Task: estimate the PET-MAD-S 1.6 (machine-learned potential) result for a neutral Sr-on-Zn antisite (Sr_Zn) (4-fold site) in strontium zinc gallium germanide (Sr2Zn3Ga4Ge) (space group P-4m2) (relative to the pure elements, supercell of 30 atoms).
Answer: defect formation energy 1.15 eV

Q: What does PET-OMAD-S (machine-learned potential) give for a neutral missing Ba atom (V_Ba) in Ba-Pt-Au compound BaPt2Au3 (space group P6/mmm) (relative to the pure elements, supercell of 36 atoms)?
A: The defect formation energy is 4.33 eV.

Task: estimate the r²SCAN result for a neutral missing Mo atom (V_Mo) in Ti-Mo-Al compound TiMoAl4 (space group I-4m2) (relative to the pure elements, supercell of 48 atoms).
Answer: defect formation energy 0.51 eV

Q: What does HSE give for a neutral C vacancy (site 4 of 5) in Ta3TiVC5 (space group R3m) (40-atom cell, from the pure elements) (remark: doubtful: it includes the strain energy of another functional's geometry)?
A: The defect formation energy is 0.97 eV.